First-principles data

InGaZnO₄ (R3m) with [F_O] = 7.7×10²⁰ cm⁻³ (1.56% of all O sites), crystal with Ga and Zn in separate layers, periodic array of neutral dopants, site beside 1 Ga and 3 Zn, at the undoped r2SCAN lattice, site symmetry 3m, no spin-orbit coupling / TASK on r²SCAN geometries (remark: not checked against measurements; another form is close in energy, and other methods may prefer it) / v_doped/v_undoped (band velocity at the Fermi surface, supercell folding corrected): 1 / spectral weight retained by the unfolded band at E_F: 99 % / F-projected weight of the band at E_F: 0.3 % / replaced-atom character of the undoped band at the Fermi surface: 0.7 %
ZnS (F-43m), cleavage on the (110) plane, cut between atomic planes 1.91 Å apart, with Zn and S outermost on both sides / HSE06 on r²SCAN geometries (remark: not checked against measurements) / work of cleavage into two relaxed (1×1) surfaces: 0.948 J m-2
amorphous SiO₂ with 4.1 OH/nm², reaction O-H* + HfCp(NMe2)3 → O-Hf(C5H5)(NMe2)2* + HNMe2 (HfCp(NMe2)3 = (cyclopentadienyl)tris(dimethylamido)hafnium) at a full inhibitor layer of butanoic acid (bound by nPrCOOH + OH* → C4H7O2* + H2O; 3.4 per nm²), A = 1.45 nm², P = 10 Pa / transition-state theory on ωB97M-V//r²SCAN+rVV10 (remark: not checked against measurements; from a constrained structure, not a true saddle; one patch of a glass that a learned potential made; the slab has a lower form; with estimated vibrations) / Arrhenius activation energy of the surface reaction starting from the adsorbed state at 250 °C: 0.90 eV / log10(k/s⁻¹) from the adsorbed state at 250 °C: 1.6 / log10 of the reaction probability per impingement at T = 250 °C: -9.2
atomic F surface species on the Al-terminated (110) face of Al₃Ti / detailed balance with unit sticking on rev-vdW-DF2 (remark: this method missed its lab check on binding energies) / log10 of the desorption rate constant in s⁻¹ at 200 °C: -42.4 / log10 of the desorption rate constant in s⁻¹ at 300 °C: -32.5 / log10 of the desorption rate constant in s⁻¹ at 400 °C: -25.5
antipolar orthorhombic (Pbca) ZrO2 with Ce on 12.5% of the cation sites, with the dopants filling adjacent cation planes in turn, normal to the polar phase's a axis, supercell of Zr₂₈Ce₄O₆₄, σ_ij = 0 for all components / r²SCAN+rVV10 / average Bader charge of Ce: 2.41 e / average Bader charge of Zr: 2.69 e / average Bader charge of O: -1.33 e
gas-phase dissociative ionization e⁻ + PH2(vinyl) → PH2⁺ + C2H3 + 2 e⁻ / r²SCAN-D4//ωB97X-D3(BJ) (remark: not checked against measurements) / thermodynamic energy threshold E_thr at 0 K: 13.31 eV
oxygen vacancy (V_O) in low-density amorphous InGaZnO₄ (ρ = 5.53 g/cm³), sample #8, 168 atoms / HISS (remark: a learned potential made the glass; not checked against measurements) / minimax barrier for long-range diffusion starting at the lowest-energy site, charge state +2: 1.50 eV
Ca + Ru system (two neutral atoms in free space), lowest of the calculated electronic states / scalar-relativistic r²SCAN / HOMO energy at 0.6 Å: -3.54 eV / HOMO energy at 0.7 Å: -3.37 eV / HOMO energy at 0.8 Å: -4.15 eV / HOMO energy at 0.9 Å: -5.01 eV / HOMO energy at 1 Å: -5.74 eV / HOMO energy at 1.1 Å: -5.82 eV
amorphous In-Ga oxide (In:Ga = 1:2), O atom (bonded to 2 In and 1 Ga; 3.53 Å from the defect) at an O vacancy (charge 0; the missing O was bonded to 4 In; nearest metals In at 1.9 Å, In at 2.1 Å, In at 2.2 Å, Ga at 3.3 Å and In at 3.6 Å) / LAK on r²SCAN geometries (remark: such values missed their lab check; a learned potential made the glass) / ¹⁷O QCC (C_Q): 5.48 MHz
fluorinated α-Al2O3(0001), with 10.2 F per nm², reaction AlH* + 2 F* → Al vacancy + AlHF2(g) at a top Al atom (originally bonded to 3 F and 3 O), in a rebuilt form of the surface, 1.37 nm² cell / r²SCAN+rVV10 (remark: not checked against measurements; a state may be metastable; the starting site has a lower form; the surface has many rebuilt forms, and lower ones may exist) / energy change on desorption of the etch product: 4.47 eV
H-terminated AlN(000-1), reaction Ga(C2H5)3(g) + H* → Ga(C2H5)2* + C2H6(g) (exchange with a surface group; the molecule's C atom bonds to the surface group's H atom, and the rest of the molecule stays on the surface) at a surface N atom, 3/4 ML H, 1.00 nm² supercell / RPBE//r²SCAN+rVV10 (remark: not checked against measurements) / adsorption energy before reaction (negative if bound): -0.05 eV / energy of the separated products relative to the separated reactants: -0.28 eV / energy change from separated reactants to products still adsorbed on the surface: -0.11 eV / desorption energy of the gaseous product: -0.17 eV
SF6 adsorbed on hydroxylated monoclinic HfO2(-111), with 2.3 terminal OH, 2.3 bridging OH and 2.3 H2O per nm², coverage 0.76 per nm², intact / r²SCAN+rVV10 / min. d(F–Hf), adsorbate F to surface Hf: 2.90 Å / largest Δd(S-F) on adsorption: 0.019 Å